- BaCaPBr [R3m]: AM05 electron band mass 0.52 m0
- CuAgZnSiSTe3 [P1], +1.6% equibiaxial strain in (001), other strain components zero: DFT-r2SCAN lowest Γ-point phonon frequency excluding acoustic modes (imaginary reported as negative) 46.24 1/cm